r²SCAN run on AgAl2OCl5 [Pbca] finished: number of electrons in occupied 4d states per Ag atom = 9.9, barycentre of the filled part of the Ag 4d band referenced to the valence band edge E_v = -1.38 eV, number of electrons in occupied 3p states per Al atom = 0.8, barycentre of the filled part of the Al 3p band referenced to the valence band edge E_v = -3.76 eV, number of electrons in occupied 2p states per O atom = 5.2, barycentre of the filled part of the O 2p band referenced to the valence band edge E_v = -4.54 eV
r²SCAN run on Sn2Y3Zn3 [Cmcm, No. 63] finished: number of electrons in occupied 5p states per Sn atom = 3.5, DOS-weighted average of E − E_F over occupied Sn 5p states = -2.74 eV
r2SCAN+rVV10 run on Cl2CsF [P4/mmm, No. 123] finished: number of electrons in occupied 5p states per Cs atom = 6.0, barycentre of the filled part of the Cs 5p band referenced to the valence band edge E_v = -5.71 eV, number of electrons in occupied 3p states per Cl atom = 4.9, barycentre of the filled part of the Cl 3p band referenced to the valence band edge E_v = -2.09 eV, number of electrons in occupied 2p states per F atom = 5.7, barycentre of the filled part of the F 2p band referenced to the valence band edge E_v = -1.31 eV
r2SCAN+rVV10 run on As2La6PS3 [C2/m, No. 12] finished: number of electrons in occupied 5d states per La atom = 2.0, number of electrons in occupied 4f states per La atom = 0.2, DOS-weighted average of E − E_F over occupied La 4f states = -2.41 eV, number of electrons in occupied 4s states per As atom = 1.4, DOS-weighted average of E − E_F over occupied As 4s states = -10.49 eV, number of electrons in occupied 4p states per As atom = 3.7
r²SCAN run on ClO4PSn2 [Ama2, No. 40] finished: number of electrons in occupied 2p states per O atom = 5.0, barycentre of the filled part of the O 2p band referenced to the valence band edge E_v = -4.61 eV, number of electrons in occupied 3p states per Cl atom = 5.5, barycentre of the filled part of the Cl 3p band referenced to the valence band edge E_v = -2.52 eV
r²SCAN run on Al3N3Nb4Y2 [C2/c, No. 15] finished: number of electrons in occupied 2p states per N atom = 4.0, DOS-weighted average of E − E_F over occupied N 2p states = -5.57 eV
r²SCAN run on Au3Ba8Ir [C222, No. 21] finished: number of electrons in occupied 5p states per Ba atom = 6.0, DOS-weighted average of E − E_F over occupied Ba 5p states = -14.40 eV, number of electrons in occupied 5d states per Ir atom = 8.9, DOS-weighted average of E − E_F over occupied Ir 5d states = -2.01 eV, number of electrons in occupied 5d states per Au atom = 9.8, DOS-weighted average of E − E_F over occupied Au 5d states = -4.85 eV
r²SCAN run on Cr2InPd9 [P4/mmm, No. 123] finished: number of electrons in occupied 5p states per In atom = 1.9, DOS-weighted average of E − E_F over occupied In 5p states = -3.75 eV
r²SCAN run on Cu2GdO4Y [P-3m1, No. 164] finished: number of electrons in occupied 3d states per Cu atom = 9.6, barycentre of the filled part of the Cu 3d band referenced to the valence band edge E_v = -0.99 eV, number of electrons in occupied 2p states per O atom = 5.0, barycentre of the filled part of the O 2p band referenced to the valence band edge E_v = -3.57 eV
r2SCAN+rVV10 run on Au3K2RbSb2 [R-3m, No. 166] finished: number of electrons in occupied 4p states per Rb atom = 6.0, barycentre of the filled part of the Rb 4p band referenced to the valence band edge E_v = -11.82 eV, number of electrons in occupied 3p states per K atom = 6.0, barycentre of the filled part of the K 3p band referenced to the valence band edge E_v = -14.42 eV, number of electrons in occupied 5d states per Au atom = 9.8, barycentre of the filled part of the Au 5d band referenced to the valence band edge E_v = -3.64 eV
r²SCAN run on Al5Co2Hf2Mn [P4/mbm, No. 127] finished: number of electrons in occupied 5d states per Hf atom = 3.1, DOS-weighted average of E − E_F over occupied Hf 5d states = -2.56 eV, number of electrons in occupied 3d states per Mn atom = 5.7, DOS-weighted average of E − E_F over occupied Mn 3d states = -2.88 eV, number of electrons in occupied 3d states per Co atom = 8.0, DOS-weighted average of E − E_F over occupied Co 3d states = -1.89 eV
r²SCAN run on Au3Ba3Sn8 [C2/m, No. 12] finished: number of electrons in occupied 5p states per Ba atom = 6.0, DOS-weighted average of E − E_F over occupied Ba 5p states = -14.02 eV, number of electrons in occupied 5d states per Au atom = 9.7, DOS-weighted average of E − E_F over occupied Au 5d states = -4.77 eV, number of electrons in occupied 5s states per Sn atom = 1.6, DOS-weighted average of E − E_F over occupied Sn 5s states = -7.19 eV